We ran PBEsol on Fe2Co4AlSi (P4/nmm) and found that its energy of formation is -0.39 eV per atom.
We ran HSE06 on LaRu12B6 (#166) and found that its energy of formation is -0.31 eV per atom.
When Ca2ZnO3 (#71) is calculated with r²SCAN+D3(BJ), the energy of formation is -2.66 eV per atom.
When AuCu6In (#187) is calculated with PBEsol, the energy of formation is -0.03 eV per atom.
We ran LDA on Ti3Rh4Ni (P4/mmm) (remark: doubtful: it includes the strain energy of another functional's geometry) and found that its energy of formation is -0.63 eV per atom.
We ran LDA on CrAu5 (C2/m) (remark: doubtful: it includes the strain energy of another functional's geometry) and found that its energy of formation is 0.15 eV per atom.
When La2MnAlO6 (P4/mmm) is calculated with LAK (remark: doubtful: it includes the strain energy of another functional's geometry), the energy of formation is -3.32 eV per atom.
When Au6In2Sn (#12) is calculated with PBEsol, the energy of formation is -0.12 eV per atom.
We ran SCAN+rVV10 on Fe2PtNi9 (#123) (remark: doubtful: it includes the strain energy of another functional's geometry) and found that its energy of formation is -0.14 eV per atom.
We ran vdW-DF-C09 on V2Sb (I4/mmm) and found that its energy of formation is -0.01 eV per atom.
When Pb4BiSbBr2 (P-1) is calculated with PBEsol, the energy of formation is -0.30 eV per atom.
When AgScTe2 (#122) is calculated with r²SCAN, the energy of formation is -0.80 eV per atom.